{"formula": "SrZnOS", "sg": "No. 63", "xc": "r2SCAN", "energy above hull [meV/atom]": 26, "cohesive energy [eV/atom]": 4.29, "density [g/cm³]": 4.75}
{"formula": "HfTiAuIn", "sg": "No. 99", "xc": "r2SCAN", "mean Bader charge (Hf) [e]": 1.09, "mean Bader charge (Ti) [e]": 1.19, "mean Bader charge (Au) [e]": -1.43, "mean Bader charge (In) [e]": -0.85}
{"formula": "Ra2ZnF6", "sg": "I4/mmm", "xc": "r2SCAN", "volume [Å³/atom]": 16.0}
{"formula": "Rb(O2)2", "sg": "No. 64", "xc": "r2SCAN", "mean Bader charge (Rb) [e]": 0.91, "mean Bader charge (O) [e]": -0.23}
{"formula": "Y3Mg2RhIr2Zn", "sg": "No. 38", "xc": "r2SCAN", "nearest neighbours (Rh–Zn) [Å]": 2.61, "nearest neighbours (Mg–Rh) [Å]": 2.68, "nearest neighbours (Ir–Zn) [Å]": 2.77, "nearest neighbours (Y–Rh) [Å]": 2.88, "nearest neighbours (Y–Ir) [Å]": 2.93}
{"formula": "Y6P5F", "sg": "No. 12", "xc": "r2SCAN", "interband ε2 (0.5 eV)": 17, "interband ε2 (0.75 eV)": 7.1, "interband ε2 (1 eV)": 4.0, "interband ε2 (1.25 eV)": 2.5, "interband ε2 (1.5 eV)": 1.9, "interband ε2 (2 eV)": 3.2}
{"formula": "RbVO3", "sg": "No. 57", "xc": "r2SCAN", "shear modulus [GPa]": 13.6, "Young's modulus [GPa]": 35.4, "Poisson ratio": 0.30, "density [g/cm³]": 3.56, "hydrostatic bulk modulus [GPa]": 28.2, "universal anisotropy index": 2.4, "measured": "bulk modulus 42.9 GPa (single crystal, linear P-V fit, diamond-anvil single-crystal XRD)"}
{"formula": "Nb3Ru4Ga", "sg": "No. 166", "xc": "r2SCAN", "magnetisation [T]": 0.039, "spin polarisation at Fermi level [%]": 52}
{"formula": "Y4BiAsTe2", "sg": "No. 10", "xc": "r2SCAN+rVV10", "volume [Å³/atom]": 28.4}
{"formula": "Sr2Ni3RhSn4", "sg": "No. 115", "xc": "r2SCAN", "states at the Fermi level per eV per atom of its element (Sr 4d)": 0.45, "states at the Fermi level per eV per atom of its element (Ni 3d)": 0.67, "states at the Fermi level per eV per atom of its element (Rh 4d)": 0.99, "states at the Fermi level per eV per atom of its element (Sn 5s)": 0.035, "states at the Fermi level per eV per atom of its element (Sn 5p)": 0.48}
{"formula": "BaCaZn10", "sg": "No. 47", "xc": "r2SCAN", "field gradient Vzz (Ba) [×10²¹ V/m²]": 5.30, "field gradient's asymmetry (Ba)": 0.16, "quadrupole coupling size (Ba) [MHz]": 30.3, "highest NQR line (Ba) [MHz]": 15.2, "field gradient Vzz (Ca) [×10²¹ V/m²]": -0.66, "field gradient's asymmetry (Ca)": 0.92}
{"formula": "Cr3TaS8", "sg": "No. 166", "xc": "r2SCAN", "theoretical band gap with spin-orbit coupling [eV]": 0.00}